Computed values

Pt4Y3Ba [Pmn21, no. 31] | r2SCAN (remark: with spin-orbit coupling) | energy above competing phases 33 meV/atom
AgPaO3 [R-3c] | r2SCAN | energy above competing phases 10 meV/atom
PbAl7Ga7CdAs16 [C2, no. 5] | HSE06 | energy above competing phases 27 meV/atom
TiFe8O14 [R3, no. 146] | r2SCAN+U | energy above competing phases 26 meV/atom